Calculated properties

r2SCAN+rVV10 gives the band of the N-H stretch of weakly hydrogen-bonded NH2 bonded to Hf and Si (the higher in wavenumber of 2 such; one mode per cell) at the reacting site after the step N-H* + Hf(NEtMe)4 → N-Hf(NEtMe)3* + HNEtMe on α-cristobalite SiO2(101) with 4.9 NH2 per nm² (1.6 nm² cell) (remark: such values missed their lab check in r2SCAN+rVV10; one of several forms of this termination; the product may have lower forms) a harmonic normal-mode frequency of 3447 1/cm and a harmonic frequency of the deuterated isotopologue (D replacing H) of 2527 1/cm.
PBEsol on HSE06 geometries gives a substitutional bromine impurity at the oxygen site in monoclinic HfO2 (P21/c, #14) (S = 1/2 center of charge +2 and roughly C1 symmetry, on the O site coordinated by 3 Hf at 2.08 Å on average) (remark: this charge is never the stable one) a total bromine spin population of 0.29 electrons, a total hafnium spin population of 0.01 electrons and a total oxygen spin population of 0.70 electrons.